DFT results

AuCu3-type Sn3Y [Pm-3m, cubic] / r²SCAN / compression modulus 63 GPa
Ti3C2Bi [P63/mmc] / r²SCAN / compression modulus 144 GPa
Fe3Rh2Pd [P4/mmm] / r²SCAN / compression modulus 195 GPa
Bi4S5Te [C2/m, monoclinic] / r2SCAN+rVV10 / compression modulus 28 GPa
AlB4Nb3 [Pmmm, orthorhombic] / r²SCAN / compression modulus 235 GPa
BaCa2Mg2Sn2 [R-3m, rhombohedral] / r²SCAN / compression modulus 33 GPa
La2AgC [Cmcm] / r²SCAN / compression modulus 60 GPa
Ca3Cu4Mg2 [C2/m, monoclinic] / r²SCAN / compression modulus 45 GPa
cubic double perovskite strontium aluminum niobate / r²SCAN / compression modulus 185 GPa
C16H22O14P4Pr2 [P-1, triclinic] / r2SCAN+rVV10 / compression modulus 35 GPa
CaCu3 [R-3m, rhombohedral] / r²SCAN / compression modulus 85 GPa
K2MnV4O12 [P21/c] / r2SCAN+U / compression modulus 32 GPa